First-principles data

* V<sub>5</sub>Mo<sub>4</sub>Rh(1 0 1) surface in P4/mmm, No. 123, 11.9 Å film: HSE06 calculated band gap 0.00 eV
* α-GaBr<sub>2</sub>(0 0 1) surface, 5.0 Å film: PBEsol ionization energy 6.47 eV